[DFT (r2SCAN)] 4H-SiC (P63mc), C on Si's site next to Ti on Si's site, 4H polytype, charge -1, C1 symmetry, atom: the defect's C, with 4 C as neighbours: ω_E (stiffest axis, all other atoms clamped) = 740 cm⁻¹, Einstein wavenumber along the intermediate principal axis (all other atoms fixed) = 680 cm⁻¹, lowest vibrational wavenumber from the single-atom partial Hessian (all other atoms frozen) = 669 cm⁻¹
[RPBE] h-BN, C at the B position neighboring Al at the B position, at the measured lattice, charge +1, C1 symmetry, atom: the defect's C, with 3 N as neighbours: ω_E (stiffest axis, all other atoms clamped) = 1248 cm⁻¹
[DFT (r2SCAN)] cubic O₃Y₂ (Ia3̄), interstitial H neighboring Zr at the Y position, charge -1, C1 symmetry, atom: the defect's H, with 4 Y and 6 O as neighbours: ω_E (stiffest axis, all other atoms clamped) = 1174 cm⁻¹, Einstein wavenumber along the intermediate principal axis (all other atoms fixed) = 1104 cm⁻¹, lowest vibrational wavenumber from the single-atom partial Hessian (all other atoms frozen) = 931 cm⁻¹
[HSE06 at r2SCAN's lattice] wurtzite AlN, Sc at the Al position neighboring O at the N position, charge -1, Cs symmetry, atom: the defect's O, with 3 Al and 1 Sc as neighbours: ω_E (stiffest axis, all other atoms clamped) = 711 cm⁻¹
[DFT (r2SCAN)] 2H-MoS₂, O at the S position neighboring N at the S position, 2H polytype, at the measured lattice, charge -1, C3v symmetry, atom: the defect's N, with 3 Mo and 1 O as neighbours: ω_E (stiffest axis, all other atoms clamped) = 610 cm⁻¹, Einstein wavenumber along the intermediate principal axis (all other atoms fixed) = 523 cm⁻¹, lowest vibrational wavenumber from the single-atom partial Hessian (all other atoms frozen) = 519 cm⁻¹
[DFT (r2SCAN)] sapphire (Al₂O₃), C at the O position neighboring C at the O position, charge 0, C1 symmetry, atom: the other of the defect's two C, with 1 C and 4 Al as neighbours: ω_E (stiffest axis, all other atoms clamped) = 914 cm⁻¹, Einstein wavenumber along the intermediate principal axis (all other atoms fixed) = 752 cm⁻¹, lowest vibrational wavenumber from the single-atom partial Hessian (all other atoms frozen) = 561 cm⁻¹
[DFT (r2SCAN)] cubic In₂O₃, F at the O position neighboring C at the O position, charge +1, C1 symmetry, atom: the defect's F, with 4 In as neighbours: ω_E (stiffest axis, all other atoms clamped) = 399 cm⁻¹, Einstein wavenumber along the intermediate principal axis (all other atoms fixed) = 226 cm⁻¹, lowest vibrational wavenumber from the single-atom partial Hessian (all other atoms frozen) = 207 cm⁻¹
[DFT (r2SCAN)] HfO₄Si (I4₁/amd), Si on the Hf site neighboring Si on the Hf site, charge +3, C1 symmetry, atom: the other of the defect's two Si, with 4 O as neighbours (remark: further local modes may be missing): ω_E (stiffest axis, all other atoms clamped) = 749 cm⁻¹, Einstein wavenumber along the intermediate principal axis (all other atoms fixed) = 646 cm⁻¹, lowest vibrational wavenumber from the single-atom partial Hessian (all other atoms frozen) = 560 cm⁻¹